Relaxed structures from a DFT study of the reaction MeOH → OMe* + H* (dissociative adsorption) on bare wurtzite ZnO(10-10)

They can include metastable forms and reference structures, such as a clean host or a free molecule. Learned potentials proposed many of the starting structures, and made any amorphous part.

A slab (CH4O65Zn64), relaxed in r2SCAN+rVV10 with the first 64 atoms held:
134
Lattice="12.9027 0 0 0 10.3924 0 0 0 25" pbc="T T F"
O 1.611 1.972 6
O 4.837 1.972 6
O 8.062 1.972 6
O 11.288 1.972 6
O 1.611 7.168 6
O 4.837 7.168 6
O 8.062 7.168 6
O 11.288 7.168 6
Zn 1.607 0.163 6.344
Zn 4.833 0.163 6.344
Zn 8.059 0.163 6.344
Zn 11.284 0.163 6.344
Zn 1.607 5.359 6.344
Zn 4.833 5.359 6.344
Zn 8.059 5.359 6.344
Zn 11.284 5.359 6.344
Zn 3.224 2.578 6.815
Zn 6.45 2.578 6.815
Zn 9.675 2.578 6.815
Zn 12.901 2.578 6.815
Zn 3.224 7.774 6.815
Zn 6.45 7.774 6.815
Zn 9.675 7.774 6.815
Zn 12.901 7.774 6.815
O 3.22 4.541 6.964
O 6.446 4.541 6.964
O 9.671 4.541 6.964
O 12.897 4.541 6.964
O 3.22 9.737 6.964
O 6.446 9.737 6.964
O 9.671 9.737 6.964
O 12.897 9.737 6.964
O 0.003 1.941 8.765
O 3.228 1.941 8.765
O 6.454 1.941 8.765
O 9.68 1.941 8.765
O 0.003 7.137 8.765
O 3.228 7.137 8.765
O 6.454 7.137 8.765
O 9.68 7.137 8.765
Zn -0.001 5.179 8.878
Zn 3.225 5.179 8.878
Zn 6.45 5.179 8.878
Zn 9.676 5.179 8.878
Zn -0.001 10.376 8.878
Zn 3.225 10.376 8.878
Zn 6.45 10.376 8.878
Zn 9.676 10.376 8.878
Zn 1.616 2.556 9.675
Zn 4.841 2.556 9.675
Zn 8.067 2.556 9.675
Zn 11.293 2.556 9.675
Zn 1.616 7.752 9.675
Zn 4.841 7.752 9.675
Zn 8.067 7.752 9.675
Zn 11.293 7.752 9.675
O 1.612 4.53 9.758
O 4.838 4.53 9.758
O 8.064 4.53 9.758
O 11.289 4.53 9.758
O 1.612 9.726 9.758
O 4.838 9.726 9.758
O 8.064 9.726 9.758
O 11.289 9.726 9.758
O 1.613 1.932 11.552
O 4.827 1.94 11.562
O 8.068 1.933 11.562
O 11.31 1.938 11.565
Zn 11.289 5.148 11.642
Zn 1.61 5.152 11.638
Zn 4.845 5.152 11.64
Zn 8.065 5.153 11.642
O 1.613 7.129 11.556
O 4.844 7.129 11.559
O 8.064 7.13 11.56
O 11.289 7.127 11.56
Zn 1.61 10.36 11.629
Zn 4.837 10.362 11.635
Zn 8.064 10.351 11.645
Zn 11.293 10.359 11.639
Zn 6.447 2.578 12.437
Zn 9.69 2.574 12.44
Zn 0 7.761 12.442
Zn 3.227 7.755 12.439
Zn 6.453 7.783 12.439
Zn 9.678 7.781 12.437
Zn 0.027 2.589 12.48
Zn 3.203 2.6 12.462
O 9.676 4.534 12.55
O 3.229 4.559 12.546
O 0.007 9.723 12.549
O 3.219 9.718 12.537
O 0 4.549 12.55
O 6.454 4.537 12.554
O 6.445 9.741 12.558
O 9.681 9.739 12.555
O 3.22 1.956 14.334
O 9.673 7.138 14.349
Zn 3.242 0.005 14.424
O 0.02 1.949 14.364
O 6.451 1.946 14.355
O 9.687 1.944 14.358
O 0.016 7.133 14.362
O 3.217 7.141 14.362
O 6.449 7.145 14.354
Zn 0.03 5.146 14.504
Zn 3.204 5.153 14.499
Zn 6.448 5.177 14.501
Zn 9.679 5.171 14.495
Zn 6.44 10.377 14.508
Zn 9.682 10.373 14.509
Zn 12.879 10.39 14.454
Zn 4.825 2.771 14.947
Zn 8.07 2.764 14.961
Zn 11.312 2.766 14.968
Zn 11.293 7.937 14.965
Zn 1.613 7.961 14.981
Zn 4.835 7.958 14.966
Zn 8.066 7.963 14.965
Zn 1.617 2.669 15.291
O 1.62 4.537 15.331
O 4.835 4.578 15.32
O 8.063 4.572 15.315
O 11.294 4.579 15.31
O 11.301 9.748 15.313
O 1.618 9.787 15.336
O 4.814 9.77 15.324
O 8.06 9.771 15.319
H 1.649 0.504 16.444
O 1.721 1.418 16.885
H 3.741 0.936 17.142
C 2.93 1.461 17.659
H 3.196 2.507 17.813
H 2.762 0.989 18.629

A slab (CH4O65Zn64), relaxed in r2SCAN+rVV10 with the first 64 atoms held:
134
Lattice="12.9027 0 0 0 10.3924 0 0 0 25" pbc="T T F"
O 1.611 1.972 6
O 4.837 1.972 6
O 8.062 1.972 6
O 11.288 1.972 6
O 1.611 7.168 6
O 4.837 7.168 6
O 8.062 7.168 6
O 11.288 7.168 6
Zn 1.607 0.163 6.344
Zn 4.833 0.163 6.344
Zn 8.059 0.163 6.344
Zn 11.284 0.163 6.344
Zn 1.607 5.359 6.344
Zn 4.833 5.359 6.344
Zn 8.059 5.359 6.344
Zn 11.284 5.359 6.344
Zn 3.224 2.578 6.815
Zn 6.45 2.578 6.815
Zn 9.676 2.578 6.815
Zn 12.901 2.578 6.815
Zn 3.224 7.774 6.815
Zn 6.45 7.774 6.815
Zn 9.676 7.774 6.815
Zn 12.901 7.774 6.815
O 3.22 4.541 6.964
O 6.446 4.541 6.964
O 9.672 4.541 6.964
O 12.897 4.541 6.964
O 3.22 9.737 6.964
O 6.446 9.737 6.964
O 9.672 9.737 6.964
O 12.897 9.737 6.964
O 0.003 1.941 8.765
O 3.228 1.941 8.765
O 6.454 1.941 8.765
O 9.68 1.941 8.765
O 0.003 7.137 8.765
O 3.228 7.137 8.765
O 6.454 7.137 8.765
O 9.68 7.137 8.765
Zn -0.001 5.179 8.878
Zn 3.225 5.179 8.878
Zn 6.45 5.179 8.878
Zn 9.676 5.179 8.878
Zn -0.001 10.376 8.878
Zn 3.225 10.376 8.878
Zn 6.45 10.376 8.878
Zn 9.676 10.376 8.878
Zn 1.616 2.556 9.675
Zn 4.841 2.556 9.675
Zn 8.067 2.556 9.675
Zn 11.293 2.556 9.675
Zn 1.616 7.752 9.675
Zn 4.841 7.752 9.675
Zn 8.067 7.752 9.675
Zn 11.293 7.752 9.675
O 1.612 4.53 9.758
O 4.838 4.53 9.758
O 8.064 4.53 9.758
O 11.289 4.53 9.758
O 1.612 9.726 9.758
O 4.838 9.726 9.758
O 8.064 9.726 9.758
O 11.289 9.726 9.758
O 1.613 1.932 11.552
O 4.826 1.94 11.562
O 8.067 1.932 11.561
O 11.31 1.938 11.565
Zn 11.289 5.148 11.642
Zn 1.611 5.152 11.638
Zn 4.844 5.152 11.64
Zn 8.065 5.153 11.642
O 1.613 7.129 11.557
O 4.843 7.129 11.559
O 8.064 7.13 11.56
O 11.288 7.127 11.559
Zn 1.61 10.359 11.629
Zn 4.837 10.362 11.636
Zn 8.063 10.351 11.645
Zn 11.293 10.359 11.639
Zn 6.447 2.578 12.437
Zn 9.689 2.574 12.44
Zn 0 7.76 12.442
Zn 3.227 7.757 12.439
Zn 6.453 7.783 12.439
Zn 9.678 7.781 12.437
Zn 0.027 2.59 12.478
Zn 3.203 2.599 12.463
O 0 4.55 12.55
O 3.229 4.558 12.546
O 0.007 9.722 12.548
O 3.22 9.72 12.539
O 6.454 4.537 12.554
O 9.675 4.534 12.55
O 6.444 9.741 12.558
O 9.681 9.739 12.555
O 3.219 1.957 14.337
O 9.674 7.138 14.349
Zn 3.241 0.006 14.428
O 0.02 1.95 14.361
O 6.451 1.947 14.355
O 9.686 1.944 14.358
O 0.014 7.133 14.361
O 3.217 7.141 14.362
O 6.447 7.145 14.354
Zn 0.029 5.146 14.504
Zn 3.205 5.153 14.499
Zn 6.449 5.177 14.5
Zn 9.681 5.171 14.496
Zn 6.441 10.377 14.509
Zn 9.681 10.373 14.509
Zn 12.878 10.39 14.451
Zn 4.825 2.772 14.947
Zn 8.069 2.766 14.961
Zn 11.311 2.763 14.968
Zn 11.292 7.94 14.965
Zn 1.612 7.959 14.98
Zn 4.835 7.96 14.967
Zn 8.065 7.961 14.965
Zn 1.615 2.671 15.291
O 1.62 4.54 15.332
O 4.836 4.578 15.32
O 8.064 4.574 15.315
O 11.295 4.576 15.311
O 1.616 9.785 15.334
O 4.814 9.772 15.327
O 8.059 9.769 15.319
O 11.3 9.751 15.312
H 1.633 0.503 16.44
O 1.697 1.417 16.882
H 3.718 0.959 17.175
C 2.885 1.456 17.686
H 3.132 2.501 17.875
H 2.703 0.954 18.638

A slab (CH4O65Zn64), relaxed in r2SCAN+rVV10 with the first 64 atoms held:
134
Lattice="12.9027 0 0 0 10.3924 0 0 0 25" pbc="T T F"
O 1.611 1.972 6
O 4.837 1.972 6
O 8.062 1.972 6
O 11.288 1.972 6
O 1.611 7.168 6
O 4.837 7.168 6
O 8.062 7.168 6
O 11.288 7.168 6
Zn 1.607 0.163 6.344
Zn 4.833 0.163 6.344
Zn 8.059 0.163 6.344
Zn 11.284 0.163 6.344
Zn 1.607 5.359 6.344
Zn 4.833 5.359 6.344
Zn 8.059 5.359 6.344
Zn 11.284 5.359 6.344
Zn 3.224 2.578 6.815
Zn 6.45 2.578 6.815
Zn 9.675 2.578 6.815
Zn 12.901 2.578 6.815
Zn 3.224 7.774 6.815
Zn 6.45 7.774 6.815
Zn 9.675 7.774 6.815
Zn 12.901 7.774 6.815
O 3.22 4.541 6.964
O 6.446 4.541 6.964
O 9.671 4.541 6.964
O 12.897 4.541 6.964
O 3.22 9.737 6.964
O 6.446 9.737 6.964
O 9.671 9.737 6.964
O 12.897 9.737 6.964
O 0.003 1.941 8.765
O 3.228 1.941 8.765
O 6.454 1.941 8.765
O 9.68 1.941 8.765
O 0.003 7.137 8.765
O 3.228 7.137 8.765
O 6.454 7.137 8.765
O 9.68 7.137 8.765
Zn -0.001 5.179 8.878
Zn 3.225 5.179 8.878
Zn 6.45 5.179 8.878
Zn 9.676 5.179 8.878
Zn -0.001 10.376 8.878
Zn 3.225 10.376 8.878
Zn 6.45 10.376 8.878
Zn 9.676 10.376 8.878
Zn 1.616 2.556 9.675
Zn 4.841 2.556 9.675
Zn 8.067 2.556 9.675
Zn 11.293 2.556 9.675
Zn 1.616 7.752 9.675
Zn 4.841 7.752 9.675
Zn 8.067 7.752 9.675
Zn 11.293 7.752 9.675
O 1.612 4.53 9.758
O 4.838 4.53 9.758
O 8.064 4.53 9.758
O 11.289 4.53 9.758
O 1.612 9.726 9.758
O 4.838 9.726 9.758
O 8.064 9.726 9.758
O 11.289 9.726 9.758
O 8.036 7.121 11.529
O 11.319 7.126 11.533
O 1.609 1.927 11.566
O 4.839 1.922 11.56
O 8.048 1.927 11.557
O 11.312 1.944 11.559
Zn 1.62 5.179 11.636
Zn 4.854 5.173 11.645
Zn 8.057 5.158 11.639
Zn 11.284 5.162 11.637
O 4.875 7.149 11.596
O 1.596 7.156 11.595
Zn 1.616 10.34 11.639
Zn 8.023 10.347 11.627
Zn 11.316 10.371 11.608
Zn 4.842 10.331 11.654
Zn 0.01 2.605 12.443
Zn 3.231 2.581 12.437
Zn 9.673 2.552 12.419
Zn 9.671 7.8 12.354
Zn 6.443 2.585 12.452
O 3.229 4.543 12.544
O 9.675 4.497 12.511
Zn 3.242 7.776 12.456
Zn 12.863 7.757 12.522
O 9.69 9.766 12.479
O 6.454 4.544 12.576
O 0.005 4.559 12.556
Zn 6.51 7.749 12.565
O 3.216 9.738 12.567
O 6.447 9.716 12.567
O 12.891 9.731 12.566
O 9.656 7.137 14.133
O 9.71 1.898 14.342
O 3.217 1.939 14.356
O 6.452 1.9 14.351
O 12.871 1.942 14.374
Zn 9.626 5.22 14.412
O 3.237 7.152 14.385
Zn 9.578 10.319 14.355
Zn 0.046 10.373 14.434
Zn 0.009 5.214 14.489
Zn 3.241 5.179 14.492
Zn 6.485 5.198 14.538
O 6.573 7.166 14.499
O 12.83 7.197 14.465
Zn 6.467 10.305 14.53
Zn 3.225 10.359 14.519
Zn 11.263 2.845 14.92
Zn 4.853 2.75 14.954
Zn 8.073 2.71 14.95
Zn 1.606 2.769 14.954
Zn 1.61 7.943 15
Zn 4.899 7.92 15.004
O 8.094 4.514 15.315
O 1.612 4.58 15.299
O 4.851 4.56 15.304
O 11.263 4.645 15.281
Zn 11.133 7.581 15.334
O 4.826 9.741 15.329
O 8.087 9.741 15.323
O 11.27 9.675 15.291
O 1.59 9.766 15.346
Zn 8.273 7.845 15.382
H 11.165 9.91 16.222
O 9.774 7.534 16.731
H 9.54 5.575 17.426
C 9.726 6.59 17.794
H 10.67 6.589 18.347
H 8.926 6.863 18.49

A slab (CH4O65Zn64), relaxed in r2SCAN+rVV10 with the first 64 atoms held:
134
Lattice="12.9027 0 0 0 10.3924 0 0 0 25" pbc="T T F"
O 1.611 1.972 6
O 4.837 1.972 6
O 8.062 1.972 6
O 11.288 1.972 6
O 1.611 7.168 6
O 4.837 7.168 6
O 8.062 7.168 6
O 11.288 7.168 6
Zn 1.607 0.163 6.344
Zn 4.833 0.163 6.344
Zn 8.059 0.163 6.344
Zn 11.284 0.163 6.344
Zn 1.607 5.359 6.344
Zn 4.833 5.359 6.344
Zn 8.059 5.359 6.344
Zn 11.284 5.359 6.344
Zn 3.224 2.578 6.815
Zn 6.45 2.578 6.815
Zn 9.675 2.578 6.815
Zn 12.901 2.578 6.815
Zn 3.224 7.774 6.815
Zn 6.45 7.774 6.815
Zn 9.675 7.774 6.815
Zn 12.901 7.774 6.815
O 3.22 4.541 6.964
O 6.446 4.541 6.964
O 9.671 4.541 6.964
O 12.897 4.541 6.964
O 3.22 9.737 6.964
O 6.446 9.737 6.964
O 9.671 9.737 6.964
O 12.897 9.737 6.964
O 0.003 1.941 8.765
O 3.228 1.941 8.765
O 6.454 1.941 8.765
O 9.68 1.941 8.765
O 0.003 7.137 8.765
O 3.228 7.137 8.765
O 6.454 7.137 8.765
O 9.68 7.137 8.765
Zn -0.001 5.179 8.878
Zn 3.225 5.179 8.878
Zn 6.45 5.179 8.878
Zn 9.676 5.179 8.878
Zn -0.001 10.376 8.878
Zn 3.225 10.376 8.878
Zn 6.45 10.376 8.878
Zn 9.676 10.376 8.878
Zn 1.616 2.556 9.675
Zn 4.841 2.556 9.675
Zn 8.067 2.556 9.675
Zn 11.293 2.556 9.675
Zn 1.616 7.752 9.675
Zn 4.841 7.752 9.675
Zn 8.067 7.752 9.675
Zn 11.293 7.752 9.675
O 1.612 4.53 9.758
O 4.838 4.53 9.758
O 8.064 4.53 9.758
O 11.289 4.53 9.758
O 1.612 9.726 9.758
O 4.838 9.726 9.758
O 8.064 9.726 9.758
O 11.289 9.726 9.758
O 1.644 7.121 11.529
O 11.264 7.127 11.533
O 1.632 1.927 11.557
O 4.841 1.922 11.56
O 8.071 1.928 11.566
O 11.271 1.943 11.559
Zn 1.621 5.158 11.639
Zn 4.825 5.173 11.645
Zn 8.058 5.179 11.635
Zn 11.298 5.162 11.637
O 4.805 7.149 11.596
O 8.084 7.156 11.595
Zn 1.656 10.347 11.627
Zn 8.062 10.34 11.639
Zn 11.265 10.371 11.609
Zn 4.836 10.331 11.654
Zn 0.007 2.552 12.418
Zn 6.449 2.582 12.437
Zn 9.67 2.606 12.442
Zn 0.009 7.8 12.355
Zn 3.237 2.586 12.452
O 0.003 4.497 12.511
O 6.449 4.544 12.544
Zn 6.438 7.776 12.456
Zn 9.72 7.757 12.522
O 12.891 9.766 12.479
O 3.224 4.545 12.576
O 9.673 4.56 12.557
Zn 3.17 7.749 12.565
O 3.231 9.715 12.567
O 6.463 9.738 12.567
O 9.689 9.732 12.566
O 0.023 7.137 14.134
O 12.873 1.898 14.342
O 3.227 1.901 14.351
O 6.462 1.939 14.356
O 9.711 1.943 14.373
Zn 0.053 5.219 14.412
O 6.442 7.153 14.385
Zn 0.101 10.32 14.355
Zn 9.632 10.374 14.434
Zn 3.194 5.199 14.538
Zn 6.438 5.18 14.492
Zn 9.67 5.214 14.489
O 3.106 7.166 14.499
O 9.753 7.197 14.465
Zn 3.212 10.306 14.529
Zn 6.454 10.359 14.519
Zn 11.319 2.845 14.919
Zn 1.606 2.711 14.951
Zn 4.827 2.75 14.954
Zn 8.073 2.77 14.954
Zn 4.78 7.92 15.004
Zn 8.069 7.944 14.999
O 1.584 4.514 15.316
O 4.828 4.56 15.304
O 8.067 4.58 15.299
O 11.319 4.644 15.281
Zn 11.448 7.583 15.335
O 1.593 9.741 15.323
O 4.853 9.741 15.329
O 11.312 9.677 15.291
O 8.089 9.767 15.347
Zn 1.406 7.846 15.382
H 11.417 9.912 16.221
O 12.806 7.537 16.732
H 0.118 5.579 17.432
C 12.851 6.597 17.798
H 11.911 6.611 18.359
H 0.756 6.862 18.487

A slab (CH4O65Zn64), relaxed in r2SCAN+rVV10 with the first 64 atoms held:
134
Lattice="12.9027 0 0 0 10.3924 0 0 0 25" pbc="T T F"
O 1.611 1.972 6
O 4.837 1.972 6
O 8.062 1.972 6
O 11.288 1.972 6
O 1.611 7.168 6
O 4.837 7.168 6
O 8.062 7.168 6
O 11.288 7.168 6
Zn 1.607 0.163 6.344
Zn 4.833 0.163 6.344
Zn 8.059 0.163 6.344
Zn 11.284 0.163 6.344
Zn 1.607 5.359 6.344
Zn 4.833 5.359 6.344
Zn 8.059 5.359 6.344
Zn 11.284 5.359 6.344
Zn 3.224 2.578 6.815
Zn 6.45 2.578 6.815
Zn 9.675 2.578 6.815
Zn 12.901 2.578 6.815
Zn 3.224 7.774 6.815
Zn 6.45 7.774 6.815
Zn 9.675 7.774 6.815
Zn 12.901 7.774 6.815
O 3.22 4.541 6.964
O 6.446 4.541 6.964
O 9.671 4.541 6.964
O 12.897 4.541 6.964
O 3.22 9.737 6.964
O 6.446 9.737 6.964
O 9.671 9.737 6.964
O 12.897 9.737 6.964
O 0.003 1.941 8.765
O 3.228 1.941 8.765
O 6.454 1.941 8.765
O 9.68 1.941 8.765
O 0.003 7.137 8.765
O 3.228 7.137 8.765
O 6.454 7.137 8.765
O 9.68 7.137 8.765
Zn -0.001 5.179 8.878
Zn 3.225 5.179 8.878
Zn 6.45 5.179 8.878
Zn 9.676 5.179 8.878
Zn -0.001 10.376 8.878
Zn 3.225 10.376 8.878
Zn 6.45 10.376 8.878
Zn 9.676 10.376 8.878
Zn 1.616 2.556 9.675
Zn 4.841 2.556 9.675
Zn 8.067 2.556 9.675
Zn 11.293 2.556 9.675
Zn 1.616 7.752 9.675
Zn 4.841 7.752 9.675
Zn 8.067 7.752 9.675
Zn 11.293 7.752 9.675
O 1.612 4.53 9.758
O 4.838 4.53 9.758
O 8.064 4.53 9.758
O 11.289 4.53 9.758
O 1.612 9.726 9.758
O 4.838 9.726 9.758
O 8.064 9.726 9.758
O 11.289 9.726 9.758
O 11.29 7.131 11.549
O 1.618 1.926 11.558
O 4.841 1.927 11.559
O 8.067 1.929 11.562
O 11.284 1.941 11.56
Zn 1.618 5.165 11.638
Zn 4.834 5.163 11.642
Zn 8.061 5.173 11.636
Zn 11.294 5.163 11.638
O 1.612 7.135 11.554
O 4.828 7.139 11.573
O 8.081 7.148 11.574
Zn 1.629 10.344 11.632
Zn 4.838 10.341 11.648
Zn 8.058 10.345 11.636
Zn 11.282 10.365 11.617
Zn 0.005 2.578 12.43
Zn 3.229 2.58 12.443
Zn 6.451 2.583 12.439
Zn 9.672 2.597 12.436
Zn 6.452 7.774 12.448
O 0.004 4.528 12.534
O 6.452 4.541 12.545
O 9.675 4.55 12.546
Zn 3.202 7.765 12.486
Zn 9.712 7.771 12.484
Zn 12.895 7.772 12.462
O 12.891 9.743 12.517
O 3.225 4.539 12.555
O 3.226 9.727 12.558
O 6.457 9.735 12.562
O 9.686 9.742 12.553
O 3.222 1.919 14.349
O 12.885 1.914 14.346
O 0.002 7.158 14.31
O 6.459 1.936 14.353
O 9.69 1.944 14.358
O 3.193 7.143 14.399
O 6.451 7.143 14.367
O 9.706 7.176 14.383
Zn 0.07 10.338 14.397
Zn 9.608 10.378 14.431
Zn 0.031 5.207 14.46
Zn 3.218 5.177 14.51
Zn 6.443 5.176 14.495
Zn 9.665 5.202 14.483
Zn 3.217 10.339 14.511
Zn 6.448 10.362 14.514
Zn 11.301 2.809 14.933
Zn 1.605 2.734 14.96
Zn 4.832 2.745 14.965
Zn 8.066 2.769 14.965
Zn 4.823 7.941 14.987
Zn 8.07 7.941 14.999
Zn 1.567 7.887 15.174
O 1.605 4.54 15.308
O 4.836 4.555 15.307
O 8.065 4.577 15.304
O 11.301 4.612 15.279
O 11.285 9.745 15.266
O 1.6 9.751 15.324
O 4.839 9.755 15.326
O 8.069 9.76 15.341
Zn 11.307 7.608 15.381
H 11.37 9.793 16.231
H 1.004 7.449 16.994
O 11.817 7.75 17.166
H 0.034 6 17.353
C 0.055 7.084 17.535
H 0.305 7.267 18.588

A slab (CH4O65Zn64), relaxed in r2SCAN+rVV10 with the first 64 atoms held:
134
Lattice="12.9027 0 0 0 10.3924 0 0 0 25" pbc="T T F"
O 1.611 1.972 6
O 4.837 1.972 6
O 8.062 1.972 6
O 11.288 1.972 6
O 1.611 7.168 6
O 4.837 7.168 6
O 8.062 7.168 6
O 11.288 7.168 6
Zn 1.607 0.163 6.344
Zn 4.833 0.163 6.344
Zn 8.059 0.163 6.344
Zn 11.284 0.163 6.344
Zn 1.607 5.359 6.344
Zn 4.833 5.359 6.344
Zn 8.059 5.359 6.344
Zn 11.284 5.359 6.344
Zn 3.224 2.578 6.815
Zn 6.45 2.578 6.815
Zn 9.676 2.578 6.815
Zn 12.901 2.578 6.815
Zn 3.224 7.774 6.815
Zn 6.45 7.774 6.815
Zn 9.676 7.774 6.815
Zn 12.901 7.774 6.815
O 3.22 4.541 6.964
O 6.446 4.541 6.964
O 9.672 4.541 6.964
O 12.897 4.541 6.964
O 3.22 9.737 6.964
O 6.446 9.737 6.964
O 9.672 9.737 6.964
O 12.897 9.737 6.964
O 0.003 1.941 8.765
O 3.228 1.941 8.765
O 6.454 1.941 8.765
O 9.68 1.941 8.765
O 0.003 7.137 8.765
O 3.228 7.137 8.765
O 6.454 7.137 8.765
O 9.68 7.137 8.765
Zn -0.001 5.179 8.878
Zn 3.225 5.179 8.878
Zn 6.45 5.179 8.878
Zn 9.676 5.179 8.878
Zn -0.001 10.376 8.878
Zn 3.225 10.376 8.878
Zn 6.45 10.376 8.878
Zn 9.676 10.376 8.878
Zn 1.616 2.556 9.675
Zn 4.841 2.556 9.675
Zn 8.067 2.556 9.675
Zn 11.293 2.556 9.675
Zn 1.616 7.752 9.675
Zn 4.841 7.752 9.675
Zn 8.067 7.752 9.675
Zn 11.293 7.752 9.675
O 1.612 4.53 9.758
O 4.838 4.53 9.758
O 8.064 4.53 9.758
O 11.289 4.53 9.758
O 1.612 9.726 9.758
O 4.838 9.726 9.758
O 8.064 9.726 9.758
O 11.289 9.726 9.758
O 1.644 7.121 11.529
O 11.264 7.126 11.533
O 1.632 1.927 11.557
O 4.841 1.922 11.559
O 8.071 1.927 11.566
O 11.271 1.943 11.558
Zn 1.621 5.158 11.64
Zn 4.825 5.173 11.645
Zn 8.059 5.179 11.636
Zn 11.298 5.162 11.638
O 4.805 7.148 11.596
O 8.084 7.156 11.595
Zn 1.655 10.347 11.627
Zn 8.062 10.34 11.639
Zn 11.265 10.371 11.609
Zn 4.836 10.331 11.654
Zn 0.007 2.551 12.418
Zn 6.449 2.581 12.437
Zn 9.671 2.605 12.442
Zn 0.009 7.8 12.354
Zn 3.237 2.585 12.452
O 0.003 4.496 12.511
O 6.449 4.543 12.544
Zn 6.438 7.776 12.456
Zn 9.72 7.757 12.521
O 12.891 9.766 12.479
O 3.224 4.544 12.576
O 9.673 4.56 12.557
Zn 3.17 7.748 12.565
O 3.231 9.715 12.567
O 6.463 9.738 12.567
O 9.69 9.731 12.566
O 0.023 7.137 14.133
O 12.873 1.897 14.342
O 3.228 1.9 14.35
O 6.463 1.938 14.356
O 9.711 1.942 14.372
Zn 0.053 5.219 14.413
O 6.443 7.152 14.385
Zn 0.101 10.319 14.356
Zn 9.632 10.374 14.433
Zn 3.194 5.198 14.538
Zn 6.438 5.179 14.492
Zn 9.67 5.214 14.489
O 3.107 7.165 14.498
O 9.753 7.197 14.465
Zn 3.212 10.305 14.529
Zn 6.454 10.358 14.519
Zn 11.32 2.844 14.919
Zn 1.607 2.71 14.95
Zn 4.827 2.749 14.954
Zn 8.074 2.768 14.953
Zn 4.781 7.919 15.005
Zn 8.07 7.943 14.999
O 1.585 4.513 15.315
O 4.828 4.56 15.304
O 8.067 4.579 15.298
O 11.319 4.644 15.281
Zn 11.449 7.583 15.334
O 1.593 9.74 15.323
O 4.853 9.741 15.329
O 11.311 9.676 15.291
O 8.089 9.766 15.346
Zn 1.408 7.844 15.381
H 11.415 9.91 16.221
O 12.808 7.536 16.73
H 0.081 5.578 17.442
C 12.851 6.603 17.803
H 11.924 6.65 18.384
H 0.779 6.85 18.471
